First-principles data

When monoclinic BaNaBiS3 in P21/m is calculated with r2SCAN meta-GGA, the average of the 6 shortest interatomic distances from the Na site is 2.781 angstrom.
When Na2PbHfSe4 in P2/m is calculated with DFT (PBEsol), the average of the 6 shortest interatomic distances from the Na site is 3.030 angstrom.
When Na5InF8 in C2/m is calculated with HSE06 hybrid DFT, the average of the 6 shortest interatomic distances from the Na site is 2.489 angstrom.